Calculations on Sc₁₀Ga₃As₃ (P-62m) with LAK (remark: doubtful: it includes the strain energy of another functional's geometry) yield a formation energy of -0.85 eV per atom.
With mBEEF, we obtain for Ag₂AlBSe₄ (I-4) (remark: doubtful: it includes the strain energy of another functional's geometry) a formation energy of -0.39 eV per atom.
Calculations on ScSbSe (P4/nmm) with SCAN+rVV10 (remark: doubtful: it includes the strain energy of another functional's geometry) yield a formation energy of -1.22 eV per atom.
Calculations on Hf4GaGeC2 (P-6m2) with DFT-r2SCAN yield a formation energy of -0.90 eV per atom.
Calculations on Ru2CoAl2 (I4/mmm) with DFT-HSE06 (remark: doubtful: it includes the strain energy of another functional's geometry) yield a formation energy of -0.52 eV per atom.
With MACE-MPA-0 (machine-learned potential), we obtain for BaBi₃ (C2/m) a formation energy of -0.47 eV per atom.
Calculations on Cu₂HgSiSeTe₃ (Cm) with DFT (LDA) (remark: doubtful: it includes the strain energy of another functional's geometry) yield a formation energy of -0.11 eV per atom.
Calculations on Y₄SnC₂Bi (P-6m2) with MACE-MPA-0 (machine-learned potential) yield a formation energy of -0.60 eV per atom.
With PET-OMat-S (machine-learned potential), we obtain for SnGeN₂ (Ima2) a formation energy of 0.06 eV per atom.
With DFT (LDA), we obtain for SnGe₄Si (I-4m2) (remark: doubtful: it includes the strain energy of another functional's geometry) a formation energy of 0.06 eV per atom.
Calculations on SrPbZnReO₆ (I-4) with SevenNet-l3i5 (machine-learned potential) yield a formation energy of -1.73 eV per atom.
Calculations on OsTlO₃ (R-3) with SCAN+rVV10 (remark: doubtful: it includes the strain energy of another functional's geometry) yield a formation energy of -0.93 eV per atom.